crystal  symmetry  theory  MgCdZn2Te4–MgHgZn2Te4 mixing energy (I-42m endmembers as reference) [meV per atom]  hole eff. mass (directional harmonic avg.) [m_0]
Mg2CdHgZn4Te8  Amm2  PBEsol  0.001  0.210